First-principles data

## Zn$_{3}$Hg$_{2}$MgO$_{6}$ (C2)
MACE-MPA-0+D3(BJ) (machine-learned potential) results
formation energy: -1.35 eV per atom

## CrMoN2 (P3m1)
LDA results
formation energy: -0.87 eV per atom

## ZrSnTi2Se8, sheet
PBE results
formation energy: -0.93 eV per atom

## Pb2SnSiCl12 (C2)
optB86b-vdW results
remark: doubtful: it includes the strain energy of another functional's geometry
formation energy: -1.20 eV per atom

## L12 Au$_{3}$Ag
PET-MAD-S 1.6 (machine-learned potential) results
formation energy: -0.03 eV per atom

## Zr$_{2}$HfS$_{6}$ (P-3m1)
PET-MAD-S 1.6 (machine-learned potential) results
formation energy: -1.54 eV per atom

## Na3BSe2S (Cc)
PET-OMat-S (machine-learned potential) results
formation energy: -0.85 eV per atom

## NbTaVC$_{3}$ (Imm2)
LDA results
remark: doubtful: it includes the strain energy of another functional's geometry
formation energy: -0.61 eV per atom